formula & system & method & remark & ΔE‡ for the hop into a neighboring Ta vacancy [eV] \\
\hline
Sn on Ta's site in amorphous Ta4N & mean over sites & PBEsol on r²SCAN geometries & not checked against measurements; a learned potential made the glass; other atoms move most in some hops; some hops don't start from their lowest state; only 2 sites gave a value; sites were chosen for an easy hop of the host's atom & 1.03 \\